Calculated properties

- NbAl3 (I4/mmm), Si on Nb's site: optB86b-vdW on r²SCAN geometries (remark: not checked against measurements) Si impurity formation energy, referenced to bulk Si and bulk Nb 3.82 eV
- Mo atom inserted into amorphous ZrO2, charge +3, Fermi level at mid-gap, mean over cells' lowest sites: PBEsol on r²SCAN geometries (remark: not checked against measurements; a learned potential made the glass) solution energy with bulk molybdenum as the reference state 0.18 eV, E_sol (ref. free Mo atom) -6.94 eV
- cubic ruthenium monoaluminide (RuAl) (#221), point defect Zr_Ru, rich limits set by the pure elements or spontaneous vacancies, ignoring other compounds: RPBE on r²SCAN geometries (remark: not checked against measurements) heat of solution of bulk zirconium at the Ru-rich limit 0.41 eV, heat of solution of bulk zirconium at the Al-rich limit -0.86 eV
- a-ZrSiO4, one N2 molecule, at one cell's lowest site, centred 2.47 Å from the nearest atom of the undisturbed glass, closest contact N to O 2.62 Å: PBE0-D3(BJ) on r²SCAN+rVV10 geometries (remark: not checked against measurements; a learned potential made the glass) E(host + dissolved gas) − E(host) − E(free gas) 0.20 eV
- orthorhombic titanium disilicide (TiSi2) (#63), point defect Pd_Ti: optB86b-vdW on r²SCAN geometries (remark: not checked against measurements) Pd impurity formation energy, referenced to bulk Pd and bulk Ti 2.55 eV
- cubic AlSc (#221), point defect Be_Al, rich limits set by the pure elements or spontaneous vacancies, ignoring other compounds: optB86b-vdW on r²SCAN geometries (remark: not checked against measurements) heat of solution of bulk beryllium at the Sc-rich limit -0.19 eV, heat of solution of bulk beryllium at the Al-rich limit 0.76 eV
- trigonal tantalum heminitride (Ta2N) (#162), Ar bound to the Ta vacancy, Ar next to 4 N and 5 Ta, including the vacancy's formation, Ar taken from Ar gas, removed Ta referred to the pure element: r²SCAN+rVV10 on rescaled r²SCAN geometries (remark: not checked against measurements) energy of solution ΔE_sol (ZPE not included) 7.82 eV, ZPE-corrected solution energy (ZPE from r2SCAN) 7.87 eV
- cubic platinum dialuminide (PtAl2) (#225), point defect La_Al, rich limits set by the pure elements or spontaneous vacancies, ignoring other compounds: optB86b-vdW on r²SCAN geometries (remark: not checked against measurements; may not be converged with the cell's size) heat of solution of bulk lanthanum at the Pt-rich limit 0.08 eV, heat of solution of bulk lanthanum at the Al-rich limit 1.41 eV
- tetragonal tungsten silicide (WSi2) (#139), N bound to the Si vacancy, N next to 1 Si and 4 W, including the vacancy's formation, N taken from N2 gas, removed Si referred to the pure element: PBEsol on rescaled r²SCAN geometries (remark: not checked against measurements; vacancy energies converge slowly with the cell's size in this crystal) energy of solution ΔE_sol (ZPE not included) 3.32 eV, ZPE-corrected solution energy (ZPE from r2SCAN) 3.33 eV
- TiSi (Pnma), W on Ti's site: RPBE on r²SCAN geometries (remark: not checked against measurements) W impurity formation energy, referenced to bulk W and bulk Ti 1.46 eV
- hexagonal niobium diboride (NbB2) (#191), point defect Na_Nb: optB86b-vdW on r²SCAN geometries (remark: not checked against measurements) Na impurity formation energy, referenced to bulk Na and bulk Nb 1.79 eV
- a-GeS2, one CO molecule, at one cell's lowest site, centred 3.04 Å from the nearest atom of the undisturbed glass, closest contact O to S 3.13 Å: PBE0-D3(BJ) on r²SCAN+rVV10 geometries (remark: not checked against measurements; a learned potential made the glass) E(host + dissolved gas) − E(host) − E(free gas) -0.20 eV
- hexagonal AlTi2C (#194), Ar bound to the Al vacancy, Ar next to 6 Ti and 6 Al, including the vacancy's formation, Ar taken from Ar gas, removed Al referred to the pure element: r2SCAN meta-GGA (remark: not checked against measurements) energy of solution ΔE_sol (ZPE not included) 5.18 eV, dissolution energy including zero-point vibrational energy 5.22 eV
- hexagonal niobium disilicide (NbSi2) (#180), point defect Al_Nb, rich limits set by the pure elements or spontaneous vacancies, ignoring other compounds: r2SCAN meta-GGA (remark: not checked against measurements) heat of solution of bulk aluminum at the Nb-rich limit 3.32 eV, heat of solution of bulk aluminum at the Si-rich limit 1.72 eV
- IrO2 (P42/mnm), interstitial C, most stable site, C taken from CH4 with release of H2: RPBE on rescaled r²SCAN geometries (remark: not checked against measurements) energy of solution ΔE_sol (ZPE not included) 5.02 eV, ZPE-corrected solution energy (ZPE from r2SCAN) 4.52 eV
- TaN (P-62m), P trapped at a vacancy of N, P next to 5 Ta and 2 N, including the vacancy's formation, P taken from PH3 with release of H2, removed N referred to the pure element: r²SCAN+rVV10 on rescaled r²SCAN geometries (remark: not checked against measurements) energy of solution ΔE_sol (ZPE not included) 4.39 eV, ZPE-corrected solution energy (ZPE from r2SCAN) 4.24 eV
- RhAl (Pm-3m), Nb on Rh's site: r2SCAN meta-GGA (remark: not checked against measurements) Nb impurity formation energy, referenced to bulk Nb and bulk Rh 3.04 eV
- orthorhombic dinickel silicide (Ni2Si) (#62), Ar bound to the Ni vacancy, the lowest of the inequivalent Ni sites, Ar next to 10 Ni and 6 Si, including the vacancy's formation, Ar taken from Ar gas, removed Ni referred to the pure element: r2SCAN meta-GGA (remark: not checked against measurements) energy of solution ΔE_sol (ZPE not included) 9.24 eV, dissolution energy including zero-point vibrational energy 9.29 eV
- trigonal Al3Ni2 (#164), point defect S_i, most stable site, S takes a site of Ni and pushes that atom out, S next to 7 Al, host Ni displaced off the lattice sites, S taken from S2 gas: r2SCAN meta-GGA (remark: not checked against measurements; the lowest interstitial has a host atom off its site, which may take a high barrier to reach; in the undisturbed crystal it would dissolve less, bind to vacancies more strongly and perhaps move faster) energy of solution ΔE_sol (ZPE not included) 0.74 eV, dissolution energy including zero-point vibrational energy 0.76 eV
- Co atom inserted into amorphous Zr2Al2O7, charge +3, Fermi level at mid-gap, mean over cells' lowest sites: r²SCAN+rVV10 on r²SCAN geometries (remark: not checked against measurements; a learned potential made the glass) solution energy with bulk cobalt as the reference state 1.85 eV, E_sol (ref. free Co atom) -3.04 eV
- a-SnO2, one H2O molecule, at one cell's lowest site, centred 1.99 Å from the nearest atom of the undisturbed glass, closest contact H to O 1.45 Å: r²SCAN+rVV10 (remark: not checked against measurements; a learned potential made the glass; for the intact gas, which may also react with the glass) E(host + dissolved gas) − E(host) − E(free gas) -0.05 eV, zero-point vibrational energy (ZPVE) correction to the solution energy 0.13 eV
- hexagonal Ta5N6 (#193), point defect In_N: optB86b-vdW on r²SCAN geometries (remark: not checked against measurements) heat of solution of indium (references: bulk In, N2) 5.98 eV
- cubic trimolybdenum silicide (Mo3Si) (#223), point defect Y_Mo: optB86b-vdW on r²SCAN geometries (remark: not checked against measurements) Y impurity formation energy, referenced to bulk Y and bulk Mo 1.48 eV
- ZrC (Fm-3m), interstitial B, most stable site, B next to 3 C and 1 Zr, B taken from B2H6 with release of H2: PBEsol on rescaled r²SCAN geometries (remark: not checked against measurements) energy of solution ΔE_sol (ZPE not included) 2.43 eV, ZPE-corrected solution energy (ZPE from r2SCAN) 2.12 eV
- orthorhombic iridium monosilicide (IrSi) (#62), Cl bound to the Ir vacancy, Cl next to 4 Si and 1 Ir, including the vacancy's formation, Cl taken from HCl with release of H2, removed Ir referred to the pure element: r²SCAN+rVV10 on rescaled r²SCAN geometries (remark: not checked against measurements) energy of solution ΔE_sol (ZPE not included) 4.14 eV, ZPE-corrected solution energy (ZPE from r2SCAN) 4.15 eV
- cubic gold dialuminide (AuAl2) (#225), point defect Ca_Al: PBEsol on r²SCAN geometries (remark: not checked against measurements; may not be converged with the cell's size) Ca impurity formation energy, referenced to bulk Ca and bulk Al 0.76 eV
- cubic trinickel silicide (Ni3Si) (#221), point defect Na_Ni: PBEsol on r²SCAN geometries (remark: not checked against measurements) Na impurity formation energy, referenced to bulk Na and bulk Ni 3.20 eV
- amorphous Y2O3, one triplet O2 molecule, at one cell's lowest site, centred 2.05 Å from the nearest atom of the undisturbed glass, closest contact O to O 2.58 Å: r²SCAN on r²SCAN+rVV10 geometries (remark: not checked against measurements; a learned potential made the glass; bonds of the glass change; the search can miss sites where the gas takes an electron or reacts; the gas is partly an ion, which semilocal DFT favours) E(host + dissolved gas) − E(host) − E(free gas) 0.24 eV
- RuSi (Pm-3m), Li on Ru's site: r2SCAN meta-GGA (remark: not checked against measurements) Li impurity formation energy, referenced to bulk Li and bulk Ru 1.79 eV
- Zn atom inserted into amorphous Ti42Si8N50, relaxed from the largest voids, mean over sites: RPBE on r²SCAN geometries (remark: not checked against measurements; a learned potential made the glass; the glass settled further at some sites) solution energy with bulk zinc as the reference state 0.78 eV
- RuTi (Pm-3m), Cl trapped at a vacancy of Ti, Cl next to 8 Ru and 5 Ti, including the vacancy's formation, Cl taken from Cl2 gas, removed Ti referred to the pure element: PBEsol on rescaled r²SCAN geometries (remark: not checked against measurements) energy of solution ΔE_sol (ZPE not included) 4.24 eV, ZPE-corrected solution energy (ZPE from r2SCAN) 4.26 eV
- additional W atom in F-doped silica glass (SiOF) with 7% F, charge +1, Fermi level at mid-gap, mean over cells' lowest sites: DD-PBE0 on r²SCAN geometries (remark: not checked against measurements; the glass is a bond-switching model) E_sol (ref. free W atom) -1.78 eV